Simulation summary

| compound | space group | case | theory | remark | result |
|---|---|---|---|---|---|
| Hf2InO | R3m | - | HSE06 hybrid DFT | - | calculated E_gap 0.00 eV |
| monoclinic NiPtPd8Bi2 | C2/m | - | LDA (VWN) | doubtful: it includes the strain energy of another functional's geometry | mixing energy relative to PtPd4Bi and NiPd4Bi in the C2/m structure -1.100 meV atom⁻¹ |
| orthorhombic Zn3Se2Te | Pmm2 | - | GGA-PBEsol | - | harmonic average of the effective mass of holes over crystal directions 0.210 mₑ; arithmetic mean of the Voigt and Reuss shear moduli 26.94 GPa; VRH Young's modulus 70.16 GPa; Poisson's ratio (Voigt–Reuss–Hill average) 0.302; speed of sound (longitudinal, polycrystalline) 4.148 km s⁻¹ |
| Sr2AlNbO6 | Fm-3m | - | GGA-PBEsol | - | E_f -3.12 eV atom⁻¹ |
| orthorhombic Cd2Zn2S3Se | Cmm2 | uniaxial [010] strain of +2.4% | GGA-PBEsol | doubtful | relative permittivity ε_r (electronic contribution, averaged over directions) 6.661; zero-frequency electronic refractive index (directional average) 2.581 |
| rhombohedral BeZn4S3Se2 | R3m | - | GGA-PBEsol | - | calculated E_gap 1.61 eV |
| trigonal Sn3Ge4C | P3m1 | 1.5 GPa | r2SCAN meta-GGA | - | length of lattice vector a 4.018 angstrom; lattice parameter c 13.44 angstrom; ρ_calc 5.820 g/cm3; avg. NN distance r_NN 2.373 angstrom; distance from carbon to the closest atom in its first coordination shell 2.006 angstrom; maximum first-shell bond length around carbon 2.006 angstrom |
| B2 ScZn | Pm-3m | - | GGA-PBEsol | doubtful | mean magnitude of the group velocity on the Fermi surface 3.360 10⁵ m/s |
| SrCuGe | P63/mmc | +1.6% biaxial strain in the (11-20) plane, other dimensions held | PET-MAD-S 1.6 (machine-learned potential) | without LO-TO splitting | highest phonon wavenumber at q = 0 (without LO–TO splitting) 198 cm⁻¹ |
| rhombohedral RbLi2YCl6 | R-3 | 2 GPa | GGA-PBEsol | - | mean atomic volume 25.7 Å3/atom |
| orthorhombic divanadium nitride (V2N) | Pnnm | - | revTPSS | - | D(E) averaged from about 0.2 eV below to about 0.2 eV above E_F 0.611 states/eV per atom |
| Li3Cl2At | Imm2 | - | r2SCAN meta-GGA | - | calculated E_gap 3.86 eV |
| Cs2RuBr2Cl4 | I4/mmm | - | r2SCAN meta-GGA | doubtful: the run may have ended in a false, metastable or unconverged electronic or spin state | calculated E_gap 0.00 eV |
| SrZnO2 | Pnma | - | r2SCAN meta-GGA | - | E_f -2.32 eV atom⁻¹ |
| C54 titanium disilicide | Fddd | uniaxial [100] strain of -1.2% | GGA-PBEsol | - | frequency of the lowest Γ-point optical mode (negative values denote imaginary frequencies) 194.6 cm⁻¹ |
| cubic MnAl3 | Pm-3m | 12 GPa | HSE06 hybrid DFT | doubtful | frequency of the lowest Γ-point optical mode (negative values denote imaginary frequencies) 240.7 cm⁻¹ |